Computed values

At the PBEsol ΔSCF on r²SCAN+rVV10 geometries level, a surface Mo atom (bonded to 10 Mo, and to Cl and Mo of the adsorbate; 0.1 Å above the adsorbate-free surface's top heavy atom; one of 2 alike) beside the adsorbed product of the step MoCl3* → MoCl2* + Cl* (earlier: MoCl5 dissociates at its bond to Cl, then the fragment gives Cl to the face) on bare Mo(110) surface (coverage 0.89 per nm²) (remark: its lab check passed, but had no case like this; the product may have lower forms) shows a Mo 3d5/2 core-level binding energy relative to EF (calibrated against one experimental peak) of 227.89 eV and a Mo 3d5/2 relative binding energy (substrate line set to zero) of 0.00 eV.